DFT results

amorphous InGaZnO4 (cooled at 3 K/ps), O atom (bonded to 2 In and 1 Ga; 3.75 Å from the defect) at an O vacancy (charge 0; the missing O was bonded to 1 In, 1 Ga and 2 Zn; nearest metals Ga at 1.7 Å, Zn at 1.7 Å, In at 2.6 Å, Zn at 2.8 Å and Ga at 3.7 Å) by r2SCAN (remark: such values missed their lab check; a learned potential made the glass; the sign means little, as η is near 1) → ¹⁷O quadrupole coupling constant (C_Q) -2.98 MHz, EFG tensor asymmetry 0.95